Computed values

With PBEsol, we obtain for RuCo₂Si₆ (P-3m1, #164) (biaxial ε∥ = -1%, (11-20) plane) an electronic density of states near the Fermi level (within about 0.2 eV) of 0.354 states/eV per atom and an avg. in-plane stress (+ = tension) of -2.737 GPa.
With PET-OMat-S (machine-learned potential), we obtain for LiPdGa₂ (Fm-3m, #225) (external pressure of 10 GPa) (remark: without LO-TO splitting) an ω_max(Γ) of 394 1/cm.
Calculations on MgCd2Se3 (P3m1) (P3m1 order with 17% unlike pairs) with HSE06 yield a computed Eg of 1.83 eV.
With MS2, we obtain for NbTi₂MoS₈ (P-6m2, #187) an electronic density of states near the Fermi level (within about 0.4 eV) of 0.352 states/eV per atom.
With PBE, we obtain for CrMoN₂ (P-3m1, #164) an electronic density of states near the Fermi level (within about 0.2 eV) of 0.650 states/eV per atom and a Fermi velocity averaged over the Fermi surface of 4.529 10⁵ m/s.
With MACE-MPA-0 (machine-learned potential), we obtain for Pd3Fe (I4/mmm) (remark: without LO-TO splitting) an ω_max(Γ) of 200 1/cm.
Calculations on HfTiN₂ (P4/mmm, #123) with r2SCAN yield an electronic density of states near the Fermi level (within about 0.2 eV) of 0.387 states/eV per atom and a Fermi velocity averaged over the Fermi surface of 7.763 10⁵ m/s.
With LDA, we obtain for NbMo₂S₃Se₃ (P3m1, #156) an electronic density of states near the Fermi level (within about 0.2 eV) of 0.293 states/eV per atom.